Calculated properties

* Co4Al4SiGe [C2/m, No. 12]: DFT (LDA) mean density of states in a window of roughly ±0.4 eV centred on EF 0.592 states/eV per atom
* Ru2CuPtO8 [Immm, No. 71], (100) in-plane biaxial strain of -1%: DFT (r2SCAN) mean density of states in a window of roughly ±0.4 eV centred on EF 0.581 states/eV per atom, strain energy 2.114 meV atom⁻¹, average in-plane normal stress (+ tensile, − compressive) -3.385 GPa